C₃HO₆Tb (space group Pnma, No. 62) by HSE (remark: 4f levels left out) => calculated band gap 4.99 eV
Ca₁₁Sr (space group P4/mmm, No. 123) by r²SCAN => average net Bader charge per Sr atom 0.88 e, average net Bader charge per Ca atom -0.08 e